First-principles data

Task: estimate the PBE result for cubic AsGaMo6 (Pm-3).
Answer: E_form -0.11 eV atom⁻¹

Q: What does PBEsol give for LaTaO4 (Cmc21) (remark: doubtful: it includes the strain energy of another functional's geometry)?
A: The E_form is -3.40 eV atom⁻¹.

Task: estimate the PBEsol result for W6GaAl (Pm-3).
Answer: E_form -0.02 eV atom⁻¹

Task: estimate the PBE result for trigonal N2TaW (P3m1) (remark: doubtful: it includes the strain energy of another functional's geometry).
Answer: E_form -0.34 eV atom⁻¹

Q: What does PBE give for Y3InN4 (Pm-3m)?
A: The E_form is -1.25 eV atom⁻¹.

Q: What does LDA give for Li4RuCo3O8 (R-3m) (remark: doubtful: it includes the strain energy of another functional's geometry)?
A: The E_form is -1.76 eV atom⁻¹.

Q: What does r2SCAN give for TaNbSi2 (R-3m)?
A: The E_form is -0.14 eV atom⁻¹.

Task: estimate the PBEsol result for hexagonal Mn3Te3Tl (P6_3/m).
Answer: E_form -0.18 eV atom⁻¹